Calculations on C12H18Mn3N4O18 (P-1) with r2SCAN+U+rVV10 yield a bandgap pressure coefficient αP of -189 meV/GPa, a calculated hydrostatic deformation potential of the gap (dE_g/dlnV) of 5.55 eV, a calculated hydrostatic deformation potential of the lowest direct gap (dE/d ln V) of 4.56 eV, a log-log slope of magnetic moment versus volume of 0.01 and an inverse volume compressibility of 29.4 GPa.